Task: estimate the HSE06 hybrid DFT result for the (0001) face of rhombohedral yttrium lutetium oxide YLuO3 (R-3, no. 148) (thickness t = 9.9 Å).
Answer: theoretical minimum direct energy gap 3.740 eV